At the r2SCAN level, Sr2BiTaO6 in Amm2 (remark: doubtful) shows a harmonic average of the effective mass of holes over crystal directions of 1.738 mₑ.